When Zn₂GeS₄ (I-42m, no. 121) is calculated with HSE06, the computed direct band gap is 3.62 eV and the computed band gap in the presence of spin-orbit coupling is 3.60 eV.
When HgCd2O3 (C2/m) is calculated with HSE06, the computed direct band gap is 1.55 eV and the computed band gap in the presence of spin-orbit coupling is 1.41 eV.
When BaTe2O6 (Cmcm) is calculated with HSE06, the computed direct band gap is 3.97 eV and the computed band gap in the presence of spin-orbit coupling is 3.33 eV.
We ran HSE06 on ZnBe₃Te₄ (I-42m, no. 121) and found that its computed direct band gap is 2.75 eV.
We ran HSE06 on YMoN₃ (C2/c, no. 15) and found that its computed direct band gap is 3.20 eV.
We ran HSEsol on Ba₂S₃ (I4₁md, no. 109) and found that its computed direct band gap is 2.53 eV, its computed band gap in the presence of spin-orbit coupling is 2.52 eV, its ρ is 4.43 g/cm^3 and its formation energy with respect to competing phases is 44 meV atom⁻¹. In the lab, Ba2S3 (I41md) shows a density of 4.13 g/cm³ (single crystal, X-ray density, X-ray diffraction).
We ran HSE06 on In2AlP3 (Imm2) and found that its computed direct band gap is 2.18 eV and its computed band gap in the presence of spin-orbit coupling is 2.17 eV.
When Be2Ge2SbP3 (C2) is calculated with HSE06, the computed direct band gap is 1.43 eV and the computed band gap in the presence of spin-orbit coupling is 1.00 eV.